Calculated properties

| formula | case | method | remark | activation energy of non-dissociative desorption at 250 °C (Arrhenius) [eV] | log10 of the first-order rate constant for molecular desorption in s⁻¹ at 150 °C | log10 of the first-order rate constant for molecular desorption in s⁻¹ at 250 °C | log10 of the first-order rate constant for molecular desorption in s⁻¹ at 350 °C | log10 of the first-order rate constant for molecular desorption in s⁻¹ at 450 °C |
|---|---|---|---|---|---|---|---|---|
| amorphous HfO2 with 6.7 F per nm² | MoO2Cl2 adsorbed, 1.19 nm² cell | transition-state theory on HSE06-D3(BJ)//r²SCAN+rVV10 | not checked against measurements; includes a rearrangement of the surface; one patch of a glass that a learned potential made; the slab has a lower form | 1.65 | -1.7 | 2.0 | 4.6 | 6.4 |